Computed values

1. bare (001) surface of monoclinic HfO2, C atom (in C4H10AlO; bonded to 3 H and Al) of reacted AlMe2(OiPr) (split into C4H10AlO (on Hf and O) and CH3 (on Hf)), adsorbed at an areal density of 0.95/nm²: r²SCAN ΔSCF on r²SCAN+rVV10 geometries (remark: its lab check passed, but had no case like this; the surface is metastable, as it has a lower form; other products may be lower) C 1s core ionization energy (relative to the vacuum level of the surface with no adsorbate, calibrated using one experimental peak) 288.99 eV